{"formula": "tetragonal Cd9O2S7", "sg": "P-4m2", "case": "start: r²SCAN", "xc": "G₀W₀@r2SCAN", "smallest direct quasiparticle gap from G0W0 on top of r2SCAN [eV]": 1.67, "minimum direct gap minus fundamental gap from G0W0 on top of r2SCAN [eV]": 0.00}
{"formula": "film of I4/mmm WSi2(001) on Pmc21 AlGaN2(010) [wurtzite (10-10)]", "xc": "r2SCAN+rVV10 with HSE06 band edges", "remark": "this method failed a lab check: a barrier's change between two metals on one substrate", "E_c − E_F at the interface [eV]": 1.64, "E_F − E_v at the interface [eV]": 2.75}
{"formula": "orthorhombic perovskite SrPbO3", "case": "partner: Pt(111), face: (0 0 1)", "xc": "DFT (PBEsol)", "interfacial work of adhesion W_a to (111)-oriented platinum, computed with the PBEsol functional [J/m2]": 1.58, "wetting ratio with the platinum (111) surface calculated using the PBEsol functional": 0.43, "interface energy with Pt(111) (PBEsol) [J/m2]": 1.20}
{"formula": "3R-CuGaO2", "xc": "DFT (r2SCAN)", "r2SCAN electronic dielectric constant": 5.47}
{"formula": "In0.375Ga0.625As0.8125P0.1875/Al0.8125Ga0.1875As0.75P0.25, (001) orientation, at the in-plane lattice constant of GaAs", "xc": "HSE06 + SOC", "conduction-band edge of Al0.8125Ga0.1875As0.75P0.25 above that of In0.375Ga0.625As0.8125P0.1875 [eV]": 0.307, "valence-band edge of In0.375Ga0.625As0.8125P0.1875 above that of Al0.8125Ga0.1875As0.75P0.25 [eV]": 0.588, "computed band gap E_g of In0.375Ga0.625As0.8125P0.1875 [eV]": 1.04, "computed band gap E_g of Al0.8125Ga0.1875As0.75P0.25 [eV]": 1.93}
{"formula": "Pm-3m TlCl(110)/Pbam Bi2Al4O9(001) interface", "xc": "r2SCAN+rVV10", "work of separation (WoS) [J/m2]": 0.348, "shortest interatomic distance across the interface [Å]": 2.63, "interface dipole (ID) [eV]": 0.776}
{"formula": "film of F-43m ZnS(110) on P-43m Cu3NbSe4(110)", "xc": "r2SCAN+rVV10 with HSE06 band edges", "valence-band edge of ZnS above that of Cu3NbSe4 [eV]": -1.19, "conduction-band edge of ZnS above that of Cu3NbSe4 [eV]": 0.0649}
{"formula": "Zn2GaTaN4", "sg": "I-42m", "xc": "DFT (r2SCAN)", "E_form [eV per atom]": -0.66}